Calculated properties

DD-RSH-CAM predicts that CdPbF6 (R-3, no. 148) ((0001) biaxial strain, ε = +1.5%) has a calculated band gap of 7.57 eV.

HISS gives InGaAl3P5 (Imm2, no. 44) a calculated smallest direct gap of 2.618 eV.

r²SCAN+D3(BJ) gives GeNb2SiSb2 (P-4m2, no. 115) a formation energy of -0.45 eV/atom.

r²SCAN+D3(BJ)-ATM gives CaCuF6 (R-3, no. 148) (under biaxial strain of +1.6% in the (0001) plane, other dimensions fixed) (remark: doubtful: the average over energy may be far from the value at the Fermi level itself, and can even change the other way) a density of states within about 0.2 eV of the Fermi level of 0.655 states/eV per atom.

r²SCAN+D3(BJ) gives Zn2SiGeSe6 (R3) (+1.5% uniaxial strain along [0001], other dimensions held) a mean distance to the nearest neighbour of 2.398 Å, a shortest distance from Si to its first shell of neighbours of 2.471 Å and a longest distance from Si to its first shell of neighbours of 2.478 Å.

PET-OMat-S (machine-learned potential) predicts that YOs2Al2B (P4/mmm, no. 123) has a bulk modulus of 156 GPa.

DFT (PBEsol) gives Tl2Ag2SeTe (P-6m2, no. 187) a formation energy of -0.16 eV/atom.

OFR2 gives ZrCoNiSi2 (I-4m2, no. 119) (+2% strain along [001], no Poisson relaxation) a net magnetic moment of 0.18 μB/atom.

rMS-RPBEl predicts that NaZr2BiTe2 (R-3m) (at 4.5 GPa) has a density of states within about 0.2 eV of the Fermi level of 0.379 states/eV per atom.

PBEsol+SOC gives HfV4W (F-43m, no. 216) a density of states within about 0.2 eV of the Fermi level of 1.390 states/eV per atom.

HISS predicts that ZrGeSb (P4/nmm, no. 129) has a lowest optical phonon at the zone centre (negative if imaginary) of 103.2 cm⁻¹.

r²SCAN+rVV10 gives TaSeS (P2/m, no. 10) (same cell size and shape as PtSeS) a lowest optical phonon at the zone centre (negative if imaginary) of 34.59 cm⁻¹.

PET-OMAD-S (machine-learned potential) predicts that BaCu2Al3 (P6/mmm, no. 191) has a formation energy of -0.22 eV/atom.

DFT-LDA gives CaSO2 (Aea2, no. 41) a volume of 13.4 Å³/atom.

hybrid DFT (HSE06) gives Mg2ZnAsClI2 (Pm, no. 6) (remark: doubtful: it includes the strain energy of another functional's geometry) an energy of mixing from Zn3AsClI2 and Mg3AsClI2 in the Pm structure of -31.79 meV/atom.

DFT (PBEsol) predicts that LaRhGa (Amm2, no. 38) has a bulk modulus of 89 GPa.

r²SCAN+D3(BJ) predicts that Na2InNbO4 (I-42m, no. 121) has a mean electron effective mass of 0.60 m_e.

BEEF-vdW gives Ti4C3N (Pm-3m) (remark: without LO-TO splitting) a highest zone-center phonon frequency of 591 cm-1.

MACE-MPA-0 (machine-learned potential) predicts that Be2ZnCdS4 (Pm) has a lowest optical phonon at the zone centre (negative if imaginary) of 64.40 cm⁻¹.

hybrid DFT (HSE06) predicts that LuGeNO2 (Imma, no. 74) has a formation energy of -1.78 eV/atom.

PET-OMat-S (machine-learned potential) predicts that In3GaN2Sb2 (C2/m, no. 12) has a formation energy of 0.40 eV/atom.

DFT (PBEsol) predicts that Rb2ZrClBr5 (I4mm, no. 107) has a formation energy of -1.82 eV/atom.

PET-OMAD-S+D3(BJ) (machine-learned potential) gives Al5As2Sb3 (I-4m2) a volume of 25.7 Å³/atom.

OFR2 predicts that In4AlAs5 (R3m, no. 160) (remark: doubtful: the gap is so narrow that the bands may be inverted) has a mean electron effective mass of 0.02 m_e.